{"compound": "Cu substituting for Si at the Σ5 (310)[001] symmetric tilt grain boundary in fluorite CoSi2", "system": "solute concentration per unit boundary area: 1.12 nm⁻²", "method": "RPBE", "remark": "not checked against measurements; a lower structure may exist", "E_seg (best site, relative to the matching site in bulk CoSi2, negative if bound) [eV]": -1.04}